First-principles data

| Compound | Space group | Case | Theory | Remark | Result |
|---|---|---|---|---|---|
| Ce-doped polar orthorhombic HfO₂ (Pca2₁) with Ce on 6.25% of cation sites | - | (111) layer biaxially strained by +3%, one Hf₃₀Ce₂O₆₄ quasirandom cell, no configurational averaging | GGA-PBEsol | not checked against measurements | theoretical band gap (counting any defect levels) 2.01 eV |
| Ir adatom on substrate-free graphene with a 5/7-ring tilt grain boundary of misorientation 21.8° | - | - | HSE06+rVV10 on r2SCAN+rVV10 geometries | the same calculation in r2SCAN+rVV10 missed its lab check | binding energy (at its deepest site, against the free atom, positive if bound) 1.65 eV; energy relative to the free atom (at the transition state for passing through) 2.80 eV; energy relative to an adatom on the pristine sheet (at its deepest site) -0.48 eV; energy relative to an adatom on the pristine sheet (at the transition state for passing through) 3.98 eV |
| *Al(CH₃CH(CH₂)CH₃)2 + *ScBr₃ → *Al(CH₃CH(CH₂)CH₃)2Br + *ScBr₂ step over the Al–Sc-terminated Al₃Sc (111) facet | - | - | harmonic transition-state theory on optB88-vdW//rev-vdW-DF2 | the same calculation in rev-vdW-DF2 missed its lab check on barriers; no saddle was found on the path | log10 of the forward rate constant in s⁻¹ (200 °C, per site at unit coverages) 3.9; log10 of the forward rate constant in s⁻¹ (300 °C, per site at unit coverages) 5.5; log10 of the forward rate constant in s⁻¹ (400 °C, per site at unit coverages) 6.6; log10 of the backward rate constant in s⁻¹ (300 °C, per site at unit coverages) 13.1 |
| Si(111) covered by 1 ML Br (one per top Si atom) | - | etch step (*Si)3SiBr + Br(g) → (*Si)2SiBr2 + *Si• (Br• breaking the Si-Si back bond), surface area of 1.15 nm² per cell | r2SCAN+rVV10 | this method missed its lab check on barriers; a higher saddle may lie on the way; a lower path may exist; its electronic state is in doubt; semilocal DFT tends to lower or remove radicals' barriers; the saddle covers only part of the step; without the halogen atom's spin-orbit coupling | transition-state energy (relative to the separated reactants) 2.21 eV |
| pseudomorphic Ir on 1L-WSe₂ | - | 2-layer film | r2SCAN+rVV10 | - | work function 4.91 eV; shortest distance from the first layer to substrate Se 2.46 Å; Bader charge per atom of the first layer 0.05 e; magnitude of the top layer's Hirshfeld spin moment per atom 1.13 μB; top layer's d-band centre relative to the Fermi level -2.04 eV |
| monoclinic hafnia | P2₁/c, no. 14 | W interstitial (Wᵢ), charge -1, spin 1/2, about C1 symmetry, nucleus: O with 4 Hf at 2.15 to 2.26 Å, 3.03 Å from the atom with the most spin | HSE | - | principal ¹⁷O hyperfine value (smallest in size) -36.8 MHz; principal ¹⁷O hyperfine value (middle in size) -36.8 MHz; principal ¹⁷O hyperfine value (largest in size) -56.6 MHz; core-polarization part of the isotropic ¹⁷O hyperfine coupling 4.76 MHz |
| copper hydride (CuH) | P6₃mc, no. 186 | - | RPBE//rev-vdW-DF2 | not checked against measurements | harmonic enthalpy of formation at 298 K (from solid Cu and H2 gas at 1 bar) 0.202 eV/atom |
| electron-induced cleavage of a free Y(NH₂)₂ molecule into neutral Y(NH₂), the NH₂⁺ fragment ion and 2 outgoing electrons | - | - | B2GP-PLYP-D3(BJ)//ωB97X-D3(BJ) | not checked against measurements | thermochemical threshold energy at 0 K 14.73 eV |
| CH₃C(CH)(O)O/Ru(101̄1) | - | - | rev-vdW-DF2 | - | shortest bond from adsorbate C to surface Ru 2.08 Å; shortest bond from adsorbate O to surface Ru 2.08 Å; C-H bond length within the adsorbate 1.10 Å; longest C-C bond length within the adsorbate 1.54 Å; C-O bond length within the adsorbate 1.44 Å |
| SnS₂ (top)/GaSe (bottom) bilayer with antiparallel orientation and AbbA BaC stacking | - | atomic planes listed from the bottom, A/B/C for anions, layers strained to share one in-plane unit cell | LDA | not checked against measurements | theoretical band gap 0.55 eV |
| amorphous In-Ga-Zn-O (In:Ga:Zn = 2:1:1) | - | O atom (bonded to 3 In and 1 Ga; 2.83 Å from the defect) at an O vacancy holding two H (charge 0; as two H on metals; the missing O was bonded to 3 In and 1 Zn; nearest metals In at 2.0 Å, In at 2.2 Å, In at 2.3 Å, Zn at 3.1 Å and Ga at 3.6 Å) | r²SCAN | not checked against measurements; a learned potential made the glass; with the core hole its sign may differ | initial-state O 1s binding-energy shift (relative to its element's mean in the defect-free film) 0.78 eV; initial-state O 1s binding-energy shift (relative to the same atom without the defect) 0.28 eV |
| SiMe3(NHSiMe3) adsorbed on amorphous SiO2 with 4.1 OH per nm² | - | coverage 0.69 per nm², intact | r2SCAN+rVV10 | this method missed its lab check; one small patch, and a learned potential made the glass; the surface is metastable, as it has a lower form | adsorption energy (negative if bound) -1.00 eV |